Computed values

crystal & space group & system & method & computed energy gap [eV] & observed \\
\hline
trigonal ZrSnO$_{4}$ & P$\bar{3}$m1 & - & PBE+D3(BJ) & 2.20 & - \\
MgZnTe2 & P-4m2 & - & HSE06@PBE & 2.41 & - \\
rhombohedral Y$_{2}$Sc$_{5}$N$_{7}$ & R$\bar{3}$m & (0001) biaxial strain, ε = -2.25% & LDA & 0.00 & - \\
zinc-blende InSb & F$\bar{4}$3m & - & TASK & 0.36 & band gap = 0.18 eV (zincblende, 298 K) \\
tetragonal Sr$_{2}$ZrSnO$_{6}$ & I4/m & - & PBE & 3.84 & - \\
orthorhombic ordered Sc$_{0.6}$In$_{0.4}$N & Immm & at 20 GPa & rev-vdW-DF2 & 0.91 & - \\
forsterite (Mg$_{2}$SiO$_{4}$) & - & - & HSE06@PBE & 6.73 & band gap = 8.8 eV (forsterite, olivine, approximate) \\
monoclinic YInAlN$_{3}$ & P2$_{1}$ & strained +2.4% in shear between [100] and [010] & PBE0 & 3.90 & - \\